Crystal & System & Method & Remark & α_iso (static, electronic) [Å^3] \\
\hline
gaseous LiF & name: lithium fluoride & ωB97M-V without VV10//ωB97X-D3(BJ) & not checked against measurements & 1.50 \\
gaseous SnClBr2 & name: dibromochlorotin & ωB97M-V without VV10//ωB97X-D3(BJ) & not checked against measurements & 15.2 \\
gaseous ICl & name: iodine monochloride & ωB97M-V without VV10//ωB97X-D3(BJ) & not checked against measurements & 7.30 \\
gaseous ZnMe(Me-amd) & name: (N,N'-dimethylacetamidinato)(methyl)zinc & ωB97M-V without VV10//ωB97X-D3(BJ) & not checked against measurements & 15.7 \\
gaseous MoCl(CO)2 & name: dicarbonylchloromolybdenum & ωB97M-V without VV10//ωB97X-D3(BJ) & not checked against measurements; a ground state's spin is unsure & 13.5 \\
gaseous SiMe3(iBu) & name: isobutyltrimethylsilane & ωB97M-V without VV10//ωB97X-D3(BJ) & not checked against measurements & 17.0 \\
gaseous IrCl2(NH2) & name: amidodichloroiridium & ωB97M-V without VV10//ωB97X-D3(BJ) & not checked against measurements & 11.8 \\
gaseous InHBr & name: bromohydridoindium & ωB97M-V without VV10//ωB97X-D3(BJ) & not checked against measurements & 10.1 \\
gaseous GaMe2(NH3) & name: amminedimethylgallium & ωB97M-V without VV10//ωB97X-D3(BJ) & not checked against measurements & 12.8 \\
gaseous GaF3(PMe3) & name: trifluoro(trimethylphosphine)gallium & ωB97M-V without VV10//ωB97X-D3(BJ) & not checked against measurements & 13.1 \\
gaseous ZrCl4(NMe3) & name: tetrachloro(trimethylamine)zirconium & ωB97M-V without VV10//ωB97X-D3(BJ) & not checked against measurements & 21.2 \\
gaseous HfHF2 & name: difluorohydridohafnium & ωB97M-V without VV10//ωB97X-D3(BJ) & not checked against measurements & 7.40 \\
gaseous SnCl3(acac) & name: (acetylacetonato)trichlorotin & ωB97M-V without VV10//ωB97X-D3(BJ) & not checked against measurements & 22.0 \\
gaseous AlH2(OMe) & name: dihydrido(methoxo)aluminium & ωB97M-V without VV10//ωB97X-D3(BJ) & not checked against measurements & 6.78 \\
gaseous As(NMe2)3 & name: tris(dimethylamino)arsine & ωB97M-V without VV10//ωB97X-D3(BJ) & not checked against measurements & 20.1 \\
gaseous TeCl(NH2) & name: amidochlorotellurium & ωB97M-V without VV10//ωB97X-D3(BJ) & not checked against measurements & 9.60 \\
gaseous Mo(PhEt)(CO) & name: carbonyl(ethylbenzene)molybdenum & ωB97M-V without VV10//ωB97X-D3(BJ) & not checked against measurements & 21.6 \\
gaseous TaBr4 & name: tantalum tetrabromide & ωB97M-V without VV10//ωB97X-D3(BJ) & not checked against measurements & 19.6 \\
gaseous EtCp & name: ethylcyclopentadienyl radical & ωB97M-V without VV10//ωB97X-D3(BJ) & not checked against measurements & 12.5 \\
gaseous GeMe2(NH2)2 & name: diaminodimethylgermane & ωB97M-V without VV10//ωB97X-D3(BJ) & not checked against measurements & 11.1 \\
gaseous ZnEt(NH2) & name: amido(ethyl)zinc & ωB97M-V without VV10//ωB97X-D3(BJ) & not checked against measurements & 9.08 \\
gaseous C2H & name: ethynyl radical & ωB97M-V without VV10//ωB97X-D3(BJ) & not checked against measurements & 3.66 \\
gaseous SiMeF & name: fluoro(methyl)silicon & ωB97M-V without VV10//ωB97X-D3(BJ) & not checked against measurements & 6.75 \\
gaseous GeH3 & name: germyl radical & ωB97M-V without VV10//ωB97X-D3(BJ) & not checked against measurements & 5.57 \\
gaseous TaCl3Br & name: bromotrichlorotantalum & ωB97M-V without VV10//ωB97X-D3(BJ) & not checked against measurements & 15.9 \\
gaseous CFClI & name: chlorofluoroiodomethyl radical & ωB97M-V without VV10//ωB97X-D3(BJ) & not checked against measurements & 9.46 \\
gaseous Pt(PMe3) & name: (trimethylphosphine)platinum & ωB97M-V without VV10//ωB97X-D3(BJ) & not checked against measurements & 16.0 \\
gaseous BN & name: boron mononitride & ωB97M-V without VV10//ωB97X-D3(BJ) & not checked against measurements & 3.40 \\
gaseous PtI2 & name: platinum diiodide & ωB97M-V without VV10//ωB97X-D3(BJ) & not checked against measurements & 19.6 \\
gaseous SnCl2(NEt2) & name: dichloro(diethylamido)tin & ωB97M-V without VV10//ωB97X-D3(BJ) & not checked against measurements & 19.5 \\
gaseous HfI2 & name: hafnium diiodide & ωB97M-V without VV10//ωB97X-D3(BJ) & not checked against measurements; spin-contaminated & 18.4 \\
gaseous VO(OH)2 & name: dihydroxooxovanadium & ωB97M-V without VV10//ωB97X-D3(BJ) & not checked against measurements & 6.58 \\